Simulation summary

compound & case & functional & remark & isotropic component of the ¹⁷O hyperfine tensor [MHz] & ¹⁷O HFC tensor principal value of least magnitude [MHz] & intermediate-magnitude ¹⁷O A-tensor principal component [MHz] & largest-magnitude principal value of the ¹⁷O hyperfine tensor [MHz] \\
\hline
amorphous GaZnO_x (Ga/Zn = 1/1) & O atom (neighbours Zn at 1.88 Å (which has 4 O), Zn at 1.88 Å (3 O), Zn at 1.88 Å (4 O); 3.33 Å from the defect) at an O vacancy (charge +1; the missing O was bonded to 1 Ga and 3 Zn; nearest metals Zn at 1.6 Å, Zn at 1.7 Å, Zn at 2.4 Å, Ga at 3.1 Å and Ga at 3.3 Å) & LAK on r2SCAN geometries & not checked against measurements; a learned potential made the glass; this form is never the stable one in HSE06 & -45.3 & -36.2 & -36.3 & -63.4 \\
amorphous In-Ga-Zn oxide (In:Ga:Zn = 3:1:1) & O atom (neighbours In at 2.11 Å (which has 6 O), In at 2.13 Å (4 O), In at 2.26 Å (5 O); 2.68 Å from the defect) at an O vacancy (charge +1; the missing O was bonded to 3 In; nearest metals In at 2.1 Å, In at 2.1 Å, In at 2.1 Å, Ga at 3.5 Å and In at 3.8 Å) & LAK on r2SCAN geometries & not checked against measurements; a learned potential made the glass; this form is never the stable one in HSE06 & -76.0 & -61.0 & -62.0 & -104 \\
amorphous In-Ga-Zn oxide (In:Ga:Zn = 2:1:3) & O atom (neighbours Zn at 1.91 Å (which has 3 O), Zn at 1.92 Å (5 O), Zn at 1.96 Å (5 O), Zn at 2.36 Å (4 O); 2.6 Å from the defect) at interstitial H (charge 0; as H on metal; nearest metals Zn at 1.7 Å, Zn at 1.8 Å, Zn at 2.1 Å, Zn at 3.5 Å and Ga at 3.5 Å) & LAK on r2SCAN geometries & a learned potential made the glass; the structure isn't a minimum in HSE06; this form is never the stable one in HSE06 & -24.3 & -5.3 & -5.3 & -62.3 \\
amorphous GaZnO_x (Ga/Zn = 1/2) & O atom (neighbours Zn at 1.91 Å (which has 4 O), Zn at 2.01 Å (3 O), Zn at 2.05 Å (4 O), Zn at 2.19 Å (4 O); 3.65 Å from the defect) at an O vacancy holding one H (charge 0; as H on metal; the missing O was bonded to 2 Ga and 2 Zn; nearest metals Ga at 1.8 Å, Zn at 2.6 Å, Zn at 2.8 Å, Zn at 3.3 Å and Ga at 3.4 Å) & r2SCAN meta-GGA & not checked against measurements; a learned potential made the glass; this form is never the stable one in HSE06 & -45.0 & -31.2 & -31.2 & -72.4 \\
amorphous InZnO_x (In/Zn = 1/2) & O atom (neighbours Zn at 1.92 Å (which has 4 O), Zn at 1.99 Å (4 O), Zn at 2.11 Å (4 O), In at 2.12 Å (4 O); 2.94 Å from the defect) at an O vacancy (charge +1; the missing O was bonded to 1 In and 3 Zn; nearest metals In at 2.2 Å, Zn at 2.4 Å, Zn at 2.5 Å, Zn at 2.6 Å and Zn at 3.3 Å) & LAK on r2SCAN geometries & not checked against measurements; a learned potential made the glass; the structure isn't a minimum in HSE06; it may ionize in a larger cell; this form is never the stable one in HSE06 & -64.3 & -50.2 & -50.2 & -92.3 \\
a-InGaZnO (In:Ga:Zn = 1:1:4) & O atom (neighbours Zn at 1.95 Å (which has 3 O), Zn at 1.98 Å (4 O), Zn at 1.99 Å (4 O), In at 2.24 Å (6 O); 3.02 Å from the defect) at an O vacancy (charge +1; the missing O was bonded to 1 In and 2 Zn; nearest metals Zn at 1.6 Å, Zn at 1.7 Å, Zn at 2.7 Å, In at 3.0 Å and In at 3.1 Å) & r2SCAN meta-GGA & not checked against measurements; a learned potential made the glass; it may ionize in a larger cell; this form is never the stable one in HSE06 & -73.3 & -61.7 & -61.9 & -96.3 \\
amorphous InGaO_x (In/Ga = 3/1) & O atom (neighbours Ga at 1.90 Å (which has 3 O), In at 2.14 Å (5 O), In at 2.23 Å (6 O), In at 2.49 Å (6 O); 2.81 Å from the defect) at an O vacancy (charge +1; the missing O was bonded to 2 In and 1 Ga; nearest metals Ga at 2.0 Å, In at 2.3 Å, In at 2.4 Å, Ga at 2.9 Å and In at 3.5 Å) & HSE06 on r2SCAN geometries & not checked against measurements; a learned potential made the glass; it may ionize in a larger cell; this form is never the stable one in HSE06 & -72.7 & -66.6 & -67.0 & -84.3 \\
a-InGaZnO (In:Ga:Zn = 4:2:3) & O atom (neighbours Zn at 1.87 Å (which has 3 O), In at 2.08 Å (4 O), In at 2.17 Å (6 O); 2.66 Å from the defect) at an O vacancy (charge +1; the missing O was bonded to 2 In and 2 Zn; nearest metals In at 1.9 Å, Zn at 2.2 Å, In at 2.3 Å, Zn at 2.6 Å and In at 3.4 Å) & HSE06 on r2SCAN geometries & not checked against measurements; a learned potential made the glass; this form is never the stable one in HSE06 & -40.6 & -29.2 & -29.5 & -63.2 \\
a-InGaZnO$_{4}$ obtained at a quenching rate of 3 K ps⁻¹ & O atom (neighbours Ga at 1.82 Å (which has 3 O), Zn at 1.96 Å (4 O), In at 2.19 Å (5 O); 1.95 Å from the defect) at an O vacancy (charge +1; the missing O was bonded to 3 Ga; nearest metals Ga at 1.9 Å, Ga at 1.9 Å, Ga at 2.2 Å, Ga at 2.9 Å and Zn at 3.4 Å) & r2SCAN meta-GGA & not checked against measurements; a learned potential made the glass; this form is never the stable one in HSE06 & -30.3 & -16.4 & -17.0 & -57.6 \\
a-InGaZnO (In:Ga:Zn = 3:2:1) & O atom (neighbours Ga at 1.82 Å (which has 3 O), In at 2.14 Å (6 O), In at 2.17 Å (6 O); 2.98 Å from the defect) at an O vacancy (charge +1; the missing O was bonded to 1 In and 2 Ga; nearest metals Ga at 1.8 Å, Ga at 2.1 Å, In at 2.6 Å, Ga at 3.3 Å and Zn at 3.6 Å) & LAK on r2SCAN geometries & not checked against measurements; a learned potential made the glass; it may ionize in a larger cell; this form is never the stable one in HSE06 & -41.9 & -33.8 & -34.0 & -57.8 \\
amorphous InZnO_x (In/Zn = 1/1) & O atom (neighbours Zn at 1.92 Å (which has 4 O), Zn at 1.97 Å (4 O), In at 2.09 Å (5 O), Zn at 2.19 Å (5 O); 2.55 Å from the defect) at interstitial H (charge 0; as H on metal; nearest metals Zn at 1.7 Å, Zn at 1.8 Å, In at 2.4 Å, Zn at 3.2 Å and In at 3.3 Å) & HSE06 on r2SCAN geometries & a learned potential made the glass; the structure isn't a minimum in HSE06; this form is never the stable one in HSE06 & -16.7 & 10.6 & 11.3 & -72.0 \\
amorphous InGaO_x (In/Ga = 1/1) & O atom (neighbours Ga at 1.85 Å (which has 4 O), Ga at 1.89 Å (4 O), In at 2.06 Å (4 O); 2.78 Å from the defect) at an O vacancy (charge +1; the missing O was bonded to 2 In and 1 Ga; nearest metals Ga at 2.0 Å, In at 2.1 Å, In at 2.2 Å, Ga at 3.7 Å and In at 3.7 Å) & HSE06 on r2SCAN geometries & not checked against measurements; a learned potential made the glass; this form is never the stable one in HSE06 & -60.1 & -52.3 & -52.8 & -75.0 \\
amorphous InZnO_x (In/Zn = 1/3) & O atom (neighbours Zn at 1.96 Å (which has 4 O), Zn at 2.01 Å (4 O), Zn at 2.12 Å (5 O), In at 2.21 Å (6 O); H at 2.19 Å; 2.19 Å from the defect) at interstitial H (charge 0; as H on metal; nearest metals Zn at 1.9 Å, Zn at 2.2 Å, Zn at 2.7 Å, Zn at 2.7 Å and Zn at 2.9 Å) & r2SCAN meta-GGA & a learned potential made the glass; this form is never the stable one in HSE06 & -61.0 & -36.0 & -36.0 & -111 \\
a-InGaZnO (In:Ga:Zn = 1:3:6) & O atom (neighbours Ga at 1.82 Å (which has 3 O), Ga at 1.85 Å (4 O), In at 2.28 Å (5 O); 3.26 Å from the defect) at an O vacancy (charge +1; the missing O was bonded to 1 Ga and 3 Zn; nearest metals Ga at 1.8 Å, Zn at 1.9 Å, Zn at 2.3 Å, Zn at 2.7 Å and Zn at 3.0 Å) & LAK on r2SCAN geometries & not checked against measurements; a learned potential made the glass; this form is never the stable one in HSE06 & -25.5 & -17.2 & -17.3 & -42.0 \\
amorphous In-Ga oxide (In:Ga = 1:5) & O atom (neighbours Ga at 1.88 Å (which has 3 O), Ga at 1.89 Å (4 O), In at 2.19 Å (5 O); 2.31 Å from the defect) at an O vacancy holding one H (charge 0; as H on metal; the missing O was bonded to 1 In and 3 Ga; nearest metals Ga at 1.9 Å, Ga at 2.1 Å, In at 2.3 Å, Ga at 2.3 Å and In at 3.5 Å) & LAK on r2SCAN geometries & not checked against measurements; a learned potential made the glass; it may ionize in a larger cell; this form is never the stable one in HSE06 & -72.6 & -64.2 & -64.5 & -89.0 \\
a-InGaZnO (In:Ga:Zn = 1:2:1) & O atom (neighbours Ga at 1.82 Å (which has 3 O), Ga at 1.91 Å (5 O), Zn at 1.94 Å (4 O); 3.12 Å from the defect) at an O vacancy (charge +1; the missing O was bonded to 1 In, 1 Ga and 1 Zn; nearest metals Ga at 1.9 Å, Zn at 2.3 Å, In at 2.5 Å, Ga at 3.2 Å and Zn at 3.2 Å) & r2SCAN meta-GGA & not checked against measurements; a learned potential made the glass; this form is never the stable one in HSE06 & -65.9 & -57.7 & -58.0 & -82.1 \\
a-InGaZnO (In:Ga:Zn = 2:3:1) & O atom (neighbours Ga at 1.89 Å (which has 4 O), In at 2.22 Å (4 O), In at 2.27 Å (5 O), In at 2.41 Å (5 O); 3.0 Å from the defect) at an O vacancy (charge +1; the missing O was bonded to 3 In; nearest metals In at 2.0 Å, In at 2.1 Å, In at 2.5 Å, Zn at 3.4 Å and Ga at 3.5 Å) & HSE06 on r2SCAN geometries & not checked against measurements; a learned potential made the glass; this form is never the stable one in HSE06 & -101 & -87.0 & -87.0 & -129 \\
amorphous GaZnO_x (Ga/Zn = 1/5) & O atom (neighbours Zn at 1.96 Å (which has 3 O), Zn at 2.01 Å (3 O), Zn at 2.03 Å (4 O), Zn at 2.20 Å (4 O); 2.89 Å from the defect) at an O vacancy (charge +1; the missing O was bonded to 4 Zn; nearest metals Zn at 1.6 Å, Zn at 2.1 Å, Zn at 2.7 Å, Zn at 2.7 Å and Ga at 3.2 Å) & r2SCAN meta-GGA & not checked against measurements; a learned potential made the glass; this form is never the stable one in HSE06 & -67.7 & -57.7 & -58.0 & -87.4 \\
amorphous In-Ga-Zn oxide (In:Ga:Zn = 1:1:2) & O atom (neighbours Zn at 1.94 Å (which has 4 O), Zn at 1.95 Å (4 O), In at 2.19 Å (6 O), In at 2.23 Å (6 O); 4.45 Å from the defect) at interstitial H (charge 0; as H on metal; nearest metals Zn at 1.7 Å, In at 1.8 Å, Zn at 2.7 Å, Ga at 3.3 Å and In at 3.4 Å) & HSE06 on r2SCAN geometries & a learned potential made the glass; the structure isn't a minimum in HSE06; this form is never the stable one in HSE06 & -4.0 & 14.7 & 14.9 & -41.6 \\
a-InGaZnO (In:Ga:Zn = 1:4:1) & O atom (neighbours Ga at 1.86 Å (which has 4 O), In at 2.12 Å (3 O), In at 2.17 Å (6 O); 3.28 Å from the defect) at an O vacancy (charge +1; the missing O was bonded to 1 In and 2 Ga; nearest metals In at 1.6 Å, Ga at 2.6 Å, Ga at 3.1 Å, Zn at 3.3 Å and Ga at 3.4 Å) & LAK on r2SCAN geometries & not checked against measurements; a learned potential made the glass; this form is never the stable one in HSE06 & -58.6 & -49.4 & -49.6 & -76.9 \\
amorphous form of Ga$_{2}$O$_{3}$ & O atom (neighbours Ga at 1.84 Å (which has 3 O), Ga at 1.91 Å (5 O), Ga at 1.92 Å (4 O); 2.51 Å from the defect) at an O vacancy (charge +1; the missing O was bonded to 3 Ga; nearest metals Ga at 1.7 Å, Ga at 1.9 Å, Ga at 2.1 Å, Ga at 3.0 Å and Ga at 3.5 Å) & LAK on r2SCAN geometries & not checked against measurements; a learned potential made the glass; this form is never the stable one in HSE06 & -61.3 & -52.0 & -52.3 & -79.8 \\
a-InGaZnO (In:Ga:Zn = 4:1:1) & O atom (neighbours In at 2.15 Å (which has 5 O), In at 2.18 Å (5 O), Zn at 2.20 Å (5 O), In at 2.34 Å (6 O); 6.32 Å from the defect) at an O vacancy holding one H (charge 0; as H on metal; the missing O was bonded to 3 In and 1 Zn; nearest metals Zn at 1.6 Å, In at 2.1 Å, In at 2.2 Å, In at 3.6 Å and In at 3.6 Å) & r2SCAN meta-GGA & not checked against measurements; a learned potential made the glass; this form is never the stable one in HSE06 & -50.6 & -33.7 & -34.1 & -84.1 \\
a-InGaZnO (In:Ga:Zn = 3:1:2) & O atom (neighbours In at 2.14 Å (which has 6 O), In at 2.15 Å (5 O), In at 2.20 Å (5 O), In at 2.53 Å (5 O); 2.52 Å from the defect) at an O vacancy (charge +1; the missing O was bonded to 3 In; nearest metals In at 2.0 Å, In at 2.0 Å, In at 2.2 Å, Ga at 3.5 Å and Zn at 3.7 Å) & HSE06 on r2SCAN geometries & not checked against measurements; a learned potential made the glass; this form is never the stable one in HSE06 & -81.6 & -72.8 & -74.5 & -97.5 \\
amorphous In-Zn oxide (In:Zn = 2:1) & O atom (neighbours Zn at 2.10 Å (which has 4 O), In at 2.10 Å (5 O), In at 2.15 Å (5 O); 3.13 Å from the defect) at an O vacancy (charge +1; the missing O was bonded to 4 In; nearest metals In at 1.7 Å, In at 2.4 Å, In at 2.5 Å, In at 2.8 Å and Zn at 3.6 Å) & LAK on r2SCAN geometries & not checked against measurements; a learned potential made the glass; it may ionize in a larger cell; this form is never the stable one in HSE06 & -59.6 & -47.1 & -47.4 & -84.2 \\
a-InGaZnO (In:Ga:Zn = 2:1:1) & O atom (neighbours Ga at 1.87 Å (which has 4 O), Zn at 1.96 Å (4 O), In at 2.20 Å (5 O); H at 2.24 Å; 2.24 Å from the defect) at an O vacancy holding two H (charge +1; as two H on metals; the missing O was bonded to 1 In, 1 Ga and 1 Zn; nearest metals Zn at 1.7 Å, Ga at 2.0 Å, In at 2.3 Å, Ga at 2.8 Å and Zn at 3.6 Å) & HSE06 on r2SCAN geometries & a learned potential made the glass; the structure isn't a minimum in HSE06; this form is never the stable one in HSE06 & -22.3 & -4.1 & -4.4 & -58.5 \\
a-InGaZnO (In:Ga:Zn = 10:1:1) & O atom (neighbours Ga at 1.85 Å (which has 4 O), Zn at 2.17 Å (5 O), In at 2.18 Å (5 O); H at 2.24 Å; 2.24 Å from the defect) at interstitial H (charge 0; as H on metal; nearest metals Zn at 1.8 Å, In at 2.4 Å, Ga at 2.7 Å, In at 3.0 Å and Ga at 3.1 Å) & LAK on r2SCAN geometries & a learned potential made the glass; this form is never the stable one in HSE06 & -55.0 & -25.0 & -25.0 & -114 \\
amorphous InGaO_x (In/Ga = 1/2) & O atom (neighbours Ga at 1.81 Å (which has 4 O), In at 2.05 Å (6 O), In at 2.09 Å (3 O); 3.72 Å from the defect) at an O vacancy holding one H (charge 0; as H on metal; the missing O was bonded to 2 In and 1 Ga; nearest metals Ga at 1.8 Å, In at 2.2 Å, In at 2.3 Å, Ga at 3.0 Å and Ga at 3.4 Å) & r2SCAN meta-GGA & not checked against measurements; a learned potential made the glass; this form is never the stable one in HSE06 & -71.0 & -57.0 & -57.0 & -98.0 \\
amorphous GaZnO_x (Ga/Zn = 5/1) & O atom (neighbours Ga at 1.88 Å (which has 4 O), Ga at 1.88 Å (4 O), Ga at 1.92 Å (3 O); 2.96 Å from the defect) at an O vacancy holding one H (charge 0; as H on metal; the missing O was bonded to 2 Ga and 1 Zn; nearest metals Ga at 1.6 Å, Ga at 1.8 Å, Zn at 2.2 Å, Ga at 2.9 Å and Ga at 3.1 Å) & HSE06 on r2SCAN geometries & not checked against measurements; a learned potential made the glass; it may ionize in a larger cell; this form is never the stable one in HSE06 & -61.7 & -49.5 & -49.9 & -85.7 \\
amorphous GaZnO_x (Ga/Zn = 2/1) & O atom (neighbours Ga at 1.86 Å (which has 4 O), Ga at 1.86 Å (4 O), Ga at 1.99 Å (4 O); 2.73 Å from the defect) at an O vacancy (charge +1; the missing O was bonded to 2 Ga and 1 Zn; nearest metals Zn at 1.6 Å, Ga at 1.7 Å, Ga at 3.1 Å, Ga at 3.3 Å and Ga at 3.3 Å) & r2SCAN meta-GGA & not checked against measurements; a learned potential made the glass; this form is never the stable one in HSE06 & -116 & -107 & -107 & -136 \\
a-InGaZnO (In:Ga:Zn = 5:1:6) & O atom (neighbours Zn at 1.96 Å (which has 4 O), In at 2.10 Å (4 O), In at 2.16 Å (6 O), Ga at 2.19 Å (5 O); 3.34 Å from the defect) at an O vacancy (charge +1; the missing O was bonded to 1 In and 3 Zn; nearest metals Zn at 1.8 Å, In at 2.0 Å, Zn at 2.5 Å, Zn at 2.8 Å and Zn at 3.7 Å) & r2SCAN meta-GGA & not checked against measurements; a learned potential made the glass; it may ionize in a larger cell; this form is never the stable one in HSE06 & -57.0 & -38.0 & -38.0 & -96.0 \\
amorphous InZnO_x (In/Zn = 5/1) & O atom (neighbours Zn at 2.02 Å (which has 5 O), In at 2.13 Å (5 O), In at 2.17 Å (6 O), In at 2.18 Å (6 O); 2.68 Å from the defect) at interstitial H (charge 0; as H on metal; nearest metals In at 2.0 Å, In at 2.1 Å, Zn at 3.1 Å, In at 3.2 Å and In at 3.5 Å) & LAK on r2SCAN geometries & a learned potential made the glass; the structure isn't a minimum in HSE06; this form is never the stable one in HSE06 & -13.1 & -3.4 & -3.6 & -32.3 \\
amorphous In-Ga-Zn oxide (In:Ga:Zn = 1:3:2) & O atom (neighbours Ga at 1.83 Å (which has 4 O), Ga at 1.86 Å (3 O), Zn at 1.99 Å (4 O); 3.2 Å from the defect) at an O vacancy holding one H (charge 0; as H on metal; the missing O was bonded to 3 Ga; nearest metals Ga at 1.8 Å, Ga at 1.8 Å, Ga at 2.0 Å, Ga at 3.5 Å and Zn at 3.5 Å) & r2SCAN meta-GGA & not checked against measurements; a learned potential made the glass; it may ionize in a larger cell; this form is never the stable one in HSE06 & -69.5 & -61.4 & -61.7 & -85.5 \\